DFT results

We ran DD-PBE0 on HSE06 geometries on a S-for-N substitution complexed with a Ca-for-Al substitution in wurtzite aluminum nitride in P63mc, No. 186 (charge +1, spin 1/2, about Cs symmetry, nucleus: Al with 4 N at 1.85 to 1.97 Å, 1.97 Å from the atom with the most spin) (remark: the isotropic part lacks core polarization) and found that its ²⁷Al isotropic hyperfine coupling constant is -17.8 MHz and its ²⁷Al anisotropic hyperfine constant b (A∥ = a + 2b) is 0.79 MHz. We ran r2SCAN on HSE06 geometries on the O vacancy complexed with a Mg-for-Hf substitution in o-hafnia in Pca21, No. 29 (charge +1, spin 1/2, on the O site with 3 Hf at a mean 2.10 Å, about C1 symmetry, nucleus: O with 2 Hf at 2.14 to 2.24 Å and 1 Mg at 2.24 Å, with the most spin) (remark: this charge is never the stable one; the electron may be partly the host's own; in a test radical the isotropic part was over 25% off the all-electron value) and found that its ¹⁷O isotropic hyperfine coupling constant is -92.1 MHz and its ¹⁷O dipolar hyperfine coupling T (A∥ = a_iso + 2T) is -114 MHz. When Ti-site Ta in amorphous TiB2 (mean value over the sites sampled) is calculated with RPBE on r2SCAN geometries (remark: not checked against measurements; a learned potential made the glass), the ΔE_sub, reference: bulk Ta, bulk Ti is 0.53 eV. When interstitial B in α-quartz SiO2 in P3221 (net spin 0 μB at charge -1 and 1 μB at charge -2, in a metastable form at charge -2) is calculated with HISS (remark: such values missed their lab check), the vertical absorption energy for exciting an electron from the defect at charge -2 to the conduction band is 1.95 eV and the vertical PL energy, valence band hole captured by the defect at q = -2 is 7.02 eV. We ran r²SCAN on an O atom (bonded to 1 Ga and 2 Zn; 2.21 Å from the defect) at an O vacancy holding two H (charge +2; as one H on metal and a hydroxyl; the missing O was bonded to 2 Ga and 1 Zn; nearest metals Ga at 1.7 Å, Zn at 2.0 Å, Ga at 2.9 Å, Zn at 3.0 Å and Ga at 3.3 Å) in amorphous gallium zinc oxide with an atomic Ga:Zn ratio of 1:5 (remark: not checked against measurements; a learned potential made the glass; without the cell's charged background, about 0.2 eV higher per unit of positive charge; with the core hole its sign may differ) and found that its O 1s XPS binding energy shift (initial-state approximation) referenced to the mean of all O sites in the defect-free film is -0.08 eV and its initial-state O 1s core-level binding energy shift relative to the same atom in the defect-free structure is 0.28 eV. When dissociation of adsorbed HI into adsorbed H and I on Si-terminated NbSi2(10-12) precovered with 5.2 I per nm² (simulation cell of 1.53 nm² in the surface plane) is calculated with harmonic transition-state theory on rev-vdW-DF2 (remark: this method missed its lab check on clean surfaces' barriers; the surface itself rearranges; any barrier to entering the layer is left out; the saddle is mainly another motion than the bond's breaking), the log10 of the probability of reaction per impinging gas molecule at 300 °C, provided the layer does not block it is -0.1. When the ligand transfer F* + SiCl4 → Cl* + SiFCl3, which hands Cl to a top Hf atom (originally bonded to 6 F; already with 2 Cl in place of as many F) on (100) HfF4 surface (lateral cell area of 1.52 nm²) is calculated with ωB97M-V//r2SCAN+rVV10 (remark: r2SCAN+rVV10 missed its lab check on barriers), the activation energy from the adsorbed state is 1.25 eV, the transition-state energy relative to the separated reactants is 0.86 eV and the highest overall barrier between any state and a later state, with the desorption step counted is 1.25 eV. When the O vacancy complexed with a Si-for-Y substitution in cubic yttria in Ia-3, No. 206 (charge -1, C1 symmetry, local vibrational mode: the 2nd highest of 2) is calculated with HSE06 at r2SCAN's lattice (remark: its lab check passed, but had no case like this), the harmonic vibrational wavenumber is 706 cm-1. We ran LAK on r2SCAN geometries on an O atom (bonded to 3 In; 3.85 Å from the defect) at interstitial H (charge +1; as a hydroxyl; nearest metals In at 2.6 Å, Ga at 2.6 Å, In at 2.7 Å, In at 3.1 Å and In at 3.2 Å) in amorphous mixed oxide of indium, gallium and zinc in the atomic proportions 2:1:3 (remark: such values missed their lab check; a learned potential made the glass; includes a lasting rearrangement of the glass) and found that its ¹⁷O quadrupole coupling C_Q (eQV_zz/h) is 5.23 MHz. We ran PBEsol on HSE06 geometries on In on Ga's site next to a vacancy of Ga in wurtzite GaN in P63mc (charge -2, spin 1/2, about Cs symmetry, nucleus: Ga with 4 N at 1.85 to 1.99 Å, 3.84 Å from the atom with the most spin, mean of 2 alike) and found that its ⁶⁹Ga nuclear quadrupole coupling eQV_zz/h is -28.5 MHz and its Voronoi atomic spin population ρ is -0.001 electrons. We ran HSE on C on O's site next to Sc on Zr's site in monoclinic ZrO2 in P21/c (in its lowest form at each charge) (remark: the supercell may bias an open shell's anisotropy; not checked against measurements) and found that its P_min (q = +1, E_F at VBM), lowest principal value of the elastic dipole tensor P_ij (P > 0 for expansion) is 0.2 eV, its middle eigenvalue of the elastic dipole tensor, charge state +1, E_F at the valence band maximum (positive for lattice expansion) is 1.3 eV and its largest principal value of the elastic dipole tensor in charge state +1 with the Fermi level at the VBM (positive for lattice expansion) is 7.7 eV. When Be migration by the vacancy mechanism in IrSi in Pnma (on Si's site, paired with a vacancy of Si, axes b < a < c) is calculated with r²SCAN, the net atomic charge of Be from Bader analysis, lowest-energy state is 1.60 e, the Be magnetic moment in the lowest-energy configuration is 0 μB, the relaxation volume in the lowest-energy state is -8.5 Å^3, the shortest Be-Ir distance in the lowest-energy state is 2.38 angstrom and the shortest Be-Si distance in the lowest-energy state is 2.63 angstrom. When an O atom (of a hydroxyl; neighbours In at 2.19 Å (which has 6 O), In at 2.26 Å (7 O), In at 2.26 Å (5 O); H at 0.977 Å; 0.98 Å from the defect) at interstitial H (charge -1; as a hydroxyl; nearest metals In at 2.4 Å, Ga at 2.6 Å, In at 2.6 Å, In at 2.7 Å and In at 2.8 Å) in amorphous indium gallium oxide with an atomic In:Ga ratio of 3:1 is calculated with HSE06 on r2SCAN geometries (remark: such values missed their lab check; a learned potential made the glass; it may ionize in a larger cell; metals trap two of the electrons, and in HSE06 such forms are almost never as stable as charge +1), the ¹⁷O quadrupole coupling C_Q (eQV_zz/h) is -5.10 MHz and the asymmetry parameter of the nuclear quadrupole interaction is 0.76. When the reaction CCCHCO* → CCHCC* + O* on Ir(100) is calculated with optB88-vdW//rev-vdW-DF2 (remark: the same calculation in rev-vdW-DF2 missed its lab check), the activation energy (E_a) relative to the adsorbed reactant state is 1.23 eV. When the Mo(acac)3* → Mo(acac)2* + acac* step on molybdenum (110) bearing 4.6 adsorbed CH3 per nm² (1.75 nm² cell, acac: acetylacetonate) is calculated with rev-vdW-DF2 (remark: this method missed its lab check on clean surfaces' barriers; it binds differently on the clean surface), the coverage-induced shift of the transition-state energy from its clean-surface value, both relative to the gas phase is 3.92 eV. When a 2-atom Mn cluster on bare GaAs(110) (unreacted with the surface) is calculated with GGA-PBEsol (remark: the same calculation in r2SCAN+rVV10 missed its lab check; an atom lies within the surface; the heaped form may be barely stable, or a saddle), the heaped or upright minus flat-lying energy difference is -0.45 eV. We ran B3LYP-D4/C-PCM on the sixth transition state in the aqueous cleavage of the Si-O bond of SiF3-OSiH3 (a cluster model of SiO2) by NH2OH (by its O) (3 further explicit waters, etchant at 1 mol/L, associative path; at this point: Si-O breaks) and found that its internuclear distance of the scissile Si–O bond to the leaving group is 3.160 angstrom and its abs(ν_imag) is 52 cm-1. We ran HSE06 on r2SCAN geometries on an O atom (bonded to 2 Ga and 1 Zn; 3.39 Å from the defect) at interstitial H (charge -1; as a hydroxyl; nearest metals Zn at 2.5 Å, Zn at 2.6 Å, Zn at 3.0 Å, Ga at 3.0 Å and Zn at 3.2 Å) in amorphous gallium zinc oxide with an atomic Ga:Zn ratio of 1:1 (remark: such values missed their lab check; a learned potential made the glass; metals trap two of the electrons) and found that its ¹⁷O quadrupole coupling C_Q (eQV_zz/h) is 5.09 MHz. When an O vacancy in amorphous In-Zn oxide (In:Zn = 1:1) (mean over sites) is calculated with HISS + transition-state theory with r2SCAN prefactors (remark: a learned potential made the glass; not checked against measurements; leaves out hops that are too fast for the theory, which lowers the mean), the log₁₀ Γ_v (Γ_v in s⁻¹), minimum-barrier vacancy hop, charge +2, T = 100 °C is 3.8. When a C-for-Zn substitution in Zn4SeS3 in P-43m, No. 215 (alloy with an ordered atomic arrangement) is calculated with DD-RSH-CAM, the d_min(C–S), q = +2 is 1.87 angstrom, the displacement of C from the lattice site in charge state +2 is 0.04 angstrom, the d_min(C–S), q = +1 is 1.76 angstrom, the displacement of C from the lattice site in charge state +1 is 0.64 angstrom, the d_min(C–S), q = -1 is 1.57 angstrom and the displacement of C from the lattice site in charge state -1 is 2.65 angstrom. When Ga_Si near the a-SiO2/a-InGaZnO4 interface (site in the amorphous SiO2 film, 1.3 Å off interface 1, CN = 4 (O)) is calculated with r²SCAN (remark: one site in one model; a metastable level in HSE06; the same calculation in HSE06 missed its lab check), the ε(0/-1) − E_VBM, a-InGaZnO4 is 0.06 eV. When aqueous [VOF3(H2O)]⁻ + H2O + H⁺ + e⁻ → [VF3(OH)(H2O)2]⁻ is calculated with LC-ωPBE-D3(BJ)/SMD//B3LYP-D4 with no outer waters (remark: the same calculation in ωB97M-V/SMD missed its lab check; the method's mean absolute error on like measurements is 0.44 V), the standard reduction potential vs. SHE is 0.15 V. We ran r2SCAN ΔSCF on HSE06 geometries on an O atom (bonded to 1 Ga at 1.84 Å and 2 In at 2.12 to 2.17 Å; 5.5 Å from the defect's centre; 3.4 Å into the amorphous InGaZnO4 from the other interface) at an O vacancy (charge 0; 6.5 Å into the amorphous InGaZnO4 from the interface) in a stack of HfO2 on InGaZnO4 (both amorphous) (remark: atoms' shifts narrowly missed their lab check; one small model of the interface) and found that its change in the same atom's O 1s binding energy on introducing the defect is -0.08 eV. We ran transition-state theory on HSE06-D3(BJ) on r2SCAN+rVV10 geometries on one Se atom on free-standing monolayer h-BN with a single B vacancy whose 3 rim atoms are replaced by O (remark: not checked against measurements; bonds of the sheet break open; the atom probably desorbs more easily than it passes; rough, by a factor of ten or more; no tunnelling) and found that its log_10[k(25 °C)/s⁻¹] for crossing the sheet-penetration barrier from the site where it lands is -50.1 and its log_10[k(400 °C)/s⁻¹] for crossing the sheet-penetration barrier from the site where it lands is -15.7. We ran HSE06+D3(BJ) on O at an interstitial site near the interface between the MoS2 monolayer and its amorphous SiO2 overlayer (0.1 Å into the monolayer MoS2 from interface 1, bonded to 1 S at charge 0, bonded to 1 S at charge -2) (remark: one site in one model; a charge may be bound only by the small cell; this method missed its lab check) and found that its isotropic hyperfine coupling constant A_iso of the 95Mo nucleus with the most spin density, charge state -1 is 8.3 MHz. We ran DD-RSH-CAM on a Cl interstitial in B1 lead selenide (remark: a lower state may be missing; the guest may have taken a host atom's site; this method missed its lab check) and found that its most positive thermodynamically stable charge state is 1 e. When the reaction NH3 → NH2* + H* (dissociative adsorption) on bare InAs(110) (1.57 nm² cell) is calculated with r2SCAN+rVV10, the transition-state interatomic distance of the H–As bond made in the reaction is 1.65 angstrom, the transition-state interatomic distance of the N–In bond made in the reaction is 2.10 angstrom, the TS bond length of the H–N bond that is cleaved is 1.64 angstrom and the lower bound on ν_imag at the transition state is 567 cm-1. We ran RPBE on r2SCAN geometries on Ga migration by the interstitial mechanism in TaN in P-6m2 (remark: not checked against measurements) and found that its migration energy in the (001) plane is 2.66 eV, its upper-bound activation energy for migration in three dimensions is 4.23 eV, its dissolution energy of Ga at the rate-limiting saddle point (reference: bulk gallium) is 12.64 eV, its energy of the true interstitial relative to the lowest-energy configuration, in which it occupies a host site is 1.27 eV and its migration barrier for purely interstitial diffusion, without occupying a host lattice site is 1.55 eV. We ran r2SCAN ΔSCF on the O atom (of those within 4 Å) whose 1s level changes most at an O vacancy (charge +2) in InGaZnO4 (amorphous, low density, 5.24 g/cm³) (remark: not checked against measurements; a learned potential made the glass; without the cell's charged background, about 0.2 eV higher per unit of positive charge; some sites aren't minima in HSE06; most sites include a lasting rearrangement of the glass) and found that its O 1s core-level binding energy shift relative to the O average in the defect-free film, averaged over the 4 sites bonded to 2 In and 1 Zn is -0.20 eV. When hydrogen interstitial (H_i) in a-In-Hf-Zn-O with In:Hf:Zn = 3:1:2 (E_F at the CBM, referenced to ½H2) is calculated with HSE (remark: a learned potential made the glass; the activation energy is too high, to judge by measurements on In-Ga-Zn oxides), the SD over samples of E_f,min + E_m,LR, q = +1 is 0.08 eV. When a Ga atom (bonded to 5 O; to 4 O without the defect; 3.66 Å from the defect) at an O vacancy holding one H (charge -1; as H on metal; the missing O was bonded to 1 In, 1 Ga and 1 Zn; nearest metals Ga at 1.7 Å, In at 2.0 Å, Zn at 2.2 Å, Ga at 3.2 Å and Ga at 3.7 Å) in amorphous mixed oxide of indium, gallium and zinc in the atomic proportions 1:4:1 is calculated with LAK on r2SCAN geometries (remark: such values missed their lab check; a learned potential made the glass; metals trap two of the electrons, and in HSE06 such forms are almost never as stable as charge +1), the ⁷¹Ga NMR quadrupolar coupling parameter C_Q is -19.6 MHz. When a C atom (in C7H20NSi, which has no bond to the surface; bonded to 3 H and Si; C-Si 1.85 Å; one of 2 alike) of reacted SiMe3(NEt2) (turned into C7H20NSi (with H from the slab, with no bond to the surface)) on TiO2(001) (anatase, hydroxylated, terminal OH at 4.7 nm⁻²) (surface coverage 0.78 nm⁻²) is calculated with PBEsol ΔSCF on r2SCAN+rVV10 geometries (remark: its lab check passed, but had no case like this; the real surface's full reconstruction is left out; other products may be lower), the C 1s core-level binding energy (CLBE, from the surface's pre-adsorption vacuum level, aligned to one measured peak) is 290.19 eV.